AgRuF6 (space group P-31c), Co_Ru, 1 of 6 replaced by DFT (r2SCAN) => substitution energy 1.37 eV
Al2Ni2PtCoMn2 (space group P-4m2), Fe_Mn, 1 of 8 replaced by DFT (PBEsol) => substitution energy 0.16 eV
Ga5InP6 (space group R3), Cd_In, 1 of 4 replaced by DFT (LDA) (remark: doubtful: it includes the strain energy of another functional's geometry) => substitution energy 0.94 eV
ordered Zr0.75Ti0.25Te2, Bi_Te (next to 1 Ti and 2 Zr) in a sheet, 1 of 24 replaced by hybrid DFT (HSE06) (remark: doubtful: it includes the strain energy of another functional's geometry) => substitution energy 1.75 eV